formula & space group & case & theory & remark & result \\
\hline
orthorhombic VFePt$_{2}$ intermetallic & Pmmn & (001) facet, 9.4-Å-thick slab & PBEsol & doubtful & mean density of states in a window of roughly ±0.2 eV centred on E$_{F}$ 0.878 states/eV per atom; spin polarization ratio near the Fermi energy -39.51 %; largest local spin magnetic moment μ$_{spin}$ 2.671 Bohr magnetons \\
tetragonal Rh$_{4}$Co intermetallic & I4/m & (110) facet, 8.3-Å-thick slab & HISS & - & mean density of states in a window of roughly ±0.2 eV centred on E$_{F}$ 0.345 states/eV per atom; spin polarization ratio near the Fermi energy -49.75 %; largest local spin magnetic moment μ$_{spin}$ 2.493 Bohr magnetons \\
AgInSn & R3m & - & HSE12s & - & mean density of states in a window of roughly ±0.2 eV centred on E$_{F}$ 0.390 states/eV per atom; mean Fermi velocity ⟨v$_{F}$⟩ 10.29 10⁵ m/s \\
cubic SrCaAuAg intermetallic & F$\bar{4}$3m & (110) facet, 10.5-Å-thick slab & rVV10 & doubtful & mean density of states in a window of roughly ±0.2 eV centred on E$_{F}$ 0.779 states/eV per atom \\
ScZrRuIr & F-43m & (110) surface, 9.1 Å film & HSE06 & doubtful & mean density of states in a window of roughly ±0.2 eV centred on E$_{F}$ 0.485 states/eV per atom \\
rhombohedral Sr$_{2}$RhZn intermetallic & R3m & - & BLYP & - & mean density of states in a window of roughly ±0.2 eV centred on E$_{F}$ 0.684 states/eV per atom; mean Fermi velocity ⟨v$_{F}$⟩ 4.554 10⁵ m/s \\
tetragonal Pt$_{2}$PdCu$_{3}$ intermetallic & P4/mmm & - & LDA & - & mean density of states in a window of roughly ±0.2 eV centred on E$_{F}$ 0.965 states/eV per atom \\
trigonal Ti$_{2}$Ni$_{3}$Cu intermetallic & P$\bar{3}$m1 & (11$\bar{2}$0) facet, 4.1-Å-thick slab & HSE06 & - & mean density of states in a window of roughly ±0.2 eV centred on E$_{F}$ 0.529 states/eV per atom \\
Heusler Co$_{2}$GaMn(110) surface & - & 8.0-Å-thick slab & vdW-DF-cx & - & mean density of states in a window of roughly ±0.2 eV centred on E$_{F}$ 1.028 states/eV per atom; spin polarization ratio near the Fermi energy 25.42 %; largest local spin magnetic moment μ$_{spin}$ 3.129 Bohr magnetons \\
RuIn3 & Pnma & (100) surface, 7.3 Å film & PBEsol & - & mean density of states in a window of roughly ±0.2 eV centred on E$_{F}$ 0.536 states/eV per atom \\
Ta6NbCo6 & R-3m & (10-11) surface, 4.2 Å film & r²SCAN & - & mean density of states in a window of roughly ±0.2 eV centred on E$_{F}$ 0.921 states/eV per atom; spin polarization ratio near the Fermi energy -13.05 %; largest local spin magnetic moment μ$_{spin}$ 1.362 Bohr magnetons \\
tetragonal Ti$_{5}$Pd$_{3}$ intermetallic & P4/mmm & - & HSE06 & - & mean density of states in a window of roughly ±0.2 eV centred on E$_{F}$ 0.544 states/eV per atom \\
trigonal CN$_{3}$Nb$_{2}$Ta$_{2}$ & P$\bar{3}$m1 & - & PBEsol & - & mean density of states in a window of roughly ±0.2 eV centred on E$_{F}$ 0.352 states/eV per atom \\
rhombohedral calcium bismuth sulfide Ca$_{2}$BiS(11$\bar{2}$0) surface & R$\bar{3}$m & 4.0-Å-thick slab & optPBE-vdW & doubtful & mean density of states in a window of roughly ±0.2 eV centred on E$_{F}$ 0.135 states/eV per atom \\
tetragonal Zr$_{3}$Au$_{2}$In intermetallic & P4/mmm & (110) facet, 8.7-Å-thick slab & r2SCAN+SOC & - & mean density of states in a window of roughly ±0.2 eV centred on E$_{F}$ 1.020 states/eV per atom \\
tetragonal NbAu$_{4}$ intermetallic & I4/mmm & (101) facet, 11.4-Å-thick slab & HSE06 & - & mean density of states in a window of roughly ±0.2 eV centred on E$_{F}$ 0.423 states/eV per atom \\
orthorhombic NbRu$_{3}$Ni$_{2}$Al$_{4}$ intermetallic & Amm2 & (010) facet, 8.4-Å-thick slab & PBEsol & - & mean density of states in a window of roughly ±0.2 eV centred on E$_{F}$ 0.530 states/eV per atom \\
orthorhombic La$_{2}$AgCu intermetallic & Pmn2$_{1}$ & (010) facet, 7.5-Å-thick slab & HSE12 & - & mean density of states in a window of roughly ±0.2 eV centred on E$_{F}$ 0.508 states/eV per atom \\
Fe2PtAu & - & (110) film, about 8 Å thick, with Cu for the outermost Au & r²SCAN & - & mean density of states in a window of roughly ±0.2 eV centred on E$_{F}$ 0.640 states/eV per atom; spin polarization ratio near the Fermi energy -60.90 %; largest local spin magnetic moment μ$_{spin}$ 3.259 Bohr magnetons \\
rhombohedral BaIrGa$_{2}$ intermetallic & R$\bar{3}$m & (11$\bar{2}$0) facet, 6.4-Å-thick slab & r²SCAN & - & mean density of states in a window of roughly ±0.2 eV centred on E$_{F}$ 0.755 states/eV per atom \\
monoclinic hafnium niobium selenide HfNb$_{2}$Se$_{6}$ & C2/m & atomically thin sheet, thickness of 2 layers & SG4 & - & mean density of states in a window of roughly ±0.2 eV centred on E$_{F}$ 0.589 states/eV per atom \\
rhombohedral barium magnesium gold silicide Ba$_{2}$MgAu$_{6}$Si(11$\bar{2}$0) surface & R$\bar{3}$m & 13.5-Å-thick slab & r²SCAN & - & mean density of states in a window of roughly ±0.2 eV centred on E$_{F}$ 0.344 states/eV per atom \\
orthorhombic LaZrCu intermetallic & Cmcm & - & PBEsol & - & mean density of states in a window of roughly ±0.2 eV centred on E$_{F}$ 1.005 states/eV per atom; shear modulus (VRH average) 24.42 GPa; isotropic Young's modulus in the Voigt–Reuss–Hill (VRH) scheme 64.07 GPa; ν$_{H}$ 0.312; polycrystalline longitudinal elastic wave velocity v$_{l}$ 3.499 km s⁻¹; shear sound speed (polycrystalline) 1.830 km s⁻¹ \\
tetragonal scandium titanium phosphide ScTiP(101) surface & P4/nmm & 13.1-Å-thick slab & r²SCAN & - & mean density of states in a window of roughly ±0.2 eV centred on E$_{F}$ 0.964 states/eV per atom \\
AuAgBiSe3 & P21/m & (010) surface, 6.1 Å film & r²SCAN & - & mean density of states in a window of roughly ±0.2 eV centred on E$_{F}$ 0.177 states/eV per atom \\
Cs2TlMnCl6 & Fm-3m & (110) surface, 11.2 Å film & HSE06 & - & mean density of states in a window of roughly ±0.2 eV centred on E$_{F}$ 0.101 states/eV per atom; spin polarization ratio near the Fermi energy 100 %; largest local spin magnetic moment μ$_{spin}$ 4.402 Bohr magnetons \\
tetragonal FeCo$_{5}$Ni$_{2}$ intermetallic & I4/mmm & (100) facet, 6.9-Å-thick slab & HSE06 & doubtful: the cells may be in different spin or electronic states, so their differences needn't come from the stated change & mean density of states in a window of roughly ±0.2 eV centred on E$_{F}$ 0.263 states/eV per atom; spin polarization ratio near the Fermi energy -13.44 % \\
monoclinic TiAg$_{2}$Cu$_{3}$Al$_{4}$ intermetallic & Cm & (010) facet, 6.2-Å-thick slab & r2SCAN+D3(BJ)-ATM & - & mean density of states in a window of roughly ±0.2 eV centred on E$_{F}$ 0.442 states/eV per atom \\
trigonal Pd$_{2}$Ni$_{2}$AgIn$_{5}$ intermetallic & P3m1 & (11$\bar{2}$0) facet, 6.6-Å-thick slab & r²SCAN & doubtful & mean density of states in a window of roughly ±0.2 eV centred on E$_{F}$ 0.546 states/eV per atom \\
tetragonal Hf$_{5}$In intermetallic & P4/mmm & (110) facet, 6.6-Å-thick slab & HSE06 & - & mean density of states in a window of roughly ±0.2 eV centred on E$_{F}$ 0.876 states/eV per atom \\
ZrTiCu intermetallic & - & (110)-cut slab, thickness ≈ 9 Å & r²SCAN & - & mean density of states in a window of roughly ±0.2 eV centred on E$_{F}$ 1.276 states/eV per atom \\
tetragonal Ir$_{3}$RhIn$_{4}$ intermetallic & I4/mmm & (100) facet, 6.9-Å-thick slab & HSE06 & - & mean density of states in a window of roughly ±0.2 eV centred on E$_{F}$ 0.400 states/eV per atom \\